First-principles data

monoclinic lanthanum tantalate (P21/c, no. 14) was studied in DFT-HSE06, where its net moment equals 0.00 μB per atom. Nb3B4 (niobium boride) (Immm, no. 71) was studied in r2SCAN+rVV10, where its net moment equals 0.00 μB per atom. Within r2SCAN+rVV10, SrCoOS (P63mc) is found to have a net moment of 0.00 μB per atom. Pt5P2 (platinum phosphide) (C2/c, no. 15) was studied in DFT-r2SCAN, where its net moment equals 0.00 μB per atom. Within DFT-r2SCAN, K3IrO4 (potassium iridium oxide) (I4/mmm, no. 139) (remark: the magnetic order is undecided) is found to have a net moment of 0.25 μB per atom. Y4P3S (I4/mmm, no. 139) was studied in DFT-r2SCAN, where its net moment equals 0.00 μB per atom. Ga15RhGe4Sb8Te4 (Cm, no. 8) was studied in r2SCANh, where its net moment equals 0.02 μB per atom. Within DFT-r2SCAN, Zr2Te (zirconium telluride) (P63/mmc, no. 194) is found to have a net moment of 0.00 μB per atom. Within r2SCAN+U, Cu8PdAl15O32 (copper palladium aluminum oxide) (C2/m, no. 12) (remark: the magnetic order is undecided) is found to have a net moment of 0.12 μB per atom. Within DFT-r2SCAN, Ca2ThHf6O16 (calcium thorium hafnium oxide) (R-3, no. 148) is found to have a net moment of 0.00 μB per atom. ScTaN2 (scandium tantalum nitride) (R-3m, no. 166) was studied in DFT-r2SCAN, where its net moment equals 0.00 μB per atom. intermetallic LiLaBi3 (Pbcm, no. 57) was studied in r2SCAN+rVV10, where its net moment equals 0.00 μB per atom. Zr6CN2 (P42/mnm, no. 136) was studied in DFT-r2SCAN, where its net moment equals 0.00 μB per atom. intermetallic SrZnAl (Pnma, no. 62) was studied in DFT-r2SCAN, where its net moment equals 0.00 μB per atom. Within r2SCAN+rVV10, Rb2HgPdBr6 (I4/mmm) is found to have a net moment of 0.00 μB per atom. Within DFT-HSE06, Na2CrF4 (P21/c) (remark: the magnetic order is undecided) is found to have a net moment of 0.57 μB per atom. Within HSE06+D3, BiSrS2F (P4/nmm, no. 129) is found to have a net moment of 0.00 μB per atom. InVO2 (C2/m) was studied in r2SCAN+U (remark: the magnetic order is undecided), where its net moment equals 0.00 μB per atom. intermetallic NbCu2 (Immm, no. 71) was studied in DFT-r2SCAN, where its net moment equals 0.00 μB per atom. LiTlSe (lithium thallium selenide) (P4/nmm, no. 129) was studied in DFT-r2SCAN, where its net moment equals 0.00 μB per atom. La3MgBi5 (P63/mcm) was studied in DFT-r2SCAN, where its net moment equals 0.00 μB per atom. TmPtCuSi2 (thulium platinum copper silicide) (I-4m2, no. 119) was studied in DFT-r2SCAN (remark: 4f moments left out), where its net moment equals 0.00 μB per atom. Within DFT-r2SCAN, HfZn2Al (P4/mmm) is found to have a net moment of 0.00 μB per atom. Al35MoN36 (P3m1) was studied in HSEsol (remark: the magnetic order is undecided), where its net moment equals 0.01 μB per atom. intermetallic Ru3Pt (Pm-3m, no. 221) was studied in DFT-r2SCAN, where its net moment equals 0.00 μB per atom. rocksaline MoMgN2 was studied in DFT-HSE06, where its net moment equals 0.00 μB per atom. Within DFT-r2SCAN, Lu2ScNi9 (R3m) is found to have a net moment of 0.17 μB per atom. Within DFT-r2SCAN, Ba8Zn7TcC8O24F16 (P-6, no. 174) is found to have a net moment of 0.08 μB per atom. Ag2GeSe2S (Cmc21, no. 36) was studied in DFT-r2SCAN, where its net moment equals 0.00 μB per atom. Within r2SCAN+U, Fe3Mg4SrP16O48 (P-1, no. 2) (remark: the magnetic order is undecided) is found to have a net moment of 0.06 μB per atom. OsLa4Si5O18 (P1, no. 1) was studied in DFT-r2SCAN, where its net moment equals 0.00 μB per atom. Ca8Cr7AsF40 (P-1) was studied in r2SCAN+U (remark: the magnetic order is undecided), where its net moment equals 0.05 μB per atom.